Computed values

[r2SCAN] CuAu-ordered Ga0.5Al0.5As, elements: As and Ga: lowest E_f(As_Ga + Ga_As) = 3.25 eV
[r2SCAN] CdBeS2 [Pna21], (320) surface: surface energy γ = 0.48 J/m^2
[r2SCAN+rVV10] CuNi2Y6 [P-62m, #189] (remark: with most of the surface rearranged): surface energy weighted by Wulff facet area fractions = 1.22 J/m^2, Wulff area fraction of the main facet family = 35 %, flatness of the crystal's equilibrium form = 1.05, elongation of the Wulff shape = 1, Wulff shape sphericity Ψ = 0.97, ΔE_f (5 nm particle) = 0.073 eV per atom
[r2SCAN+U] Nd8Cr7RhO24 [P-1], (201) surface: surface energy γ = 1.61 J/m^2
[r2SCAN] Fe8Tc [Fmmm, #69]: net spin moment = 0.00 μB per atom
[r2SCAN] Hf36C30N [C2/m, #12], spin polarization neglected: volume = 13.4 Å^3/atom
[r2SCAN+rVV10] YSiTe3 (0001) [P-31m, #162]: surface energy γ = 0.13 J/m^2
[r2SCAN] Rh2Ta9S6 [P-62m]: enthalpy of formation = -0.83 eV per atom